* Mg2Ge2P3Bi in C2: PBEsol compression modulus 55 GPa
* V3Mo3Ni2 in R32: r2SCAN (remark: doubtful) compression modulus 233 GPa
* In7PAs4Sb2 in R3m: PBEsol compression modulus 52 GPa
* LiNaCl2 in I-42d: SevenNet-l3i5+D3(BJ) (machine-learned potential) compression modulus 22 GPa
* Y2SSe2 in Immm: LDA compression modulus 51 GPa
* Co3RuGeSi3 in R3: PBEsol compression modulus 222 GPa
* SrMgPd6 in P4/mmm: PBEsol compression modulus 121 GPa
* CaTlO6Br in P312: LDA compression modulus 97 GPa
* Zr4SeS3 in I4mm: HSE06 compression modulus 109 GPa
* Hf2TiZrN4 in P2/m: PBEsol compression modulus 274 GPa
* MgNbVO2F8 in Cm: SevenNet-l3i5+D3(BJ) (machine-learned potential) compression modulus 25 GPa
* LaRu2Si2B in P4/mmm: PET-OMat-S (machine-learned potential) compression modulus 156 GPa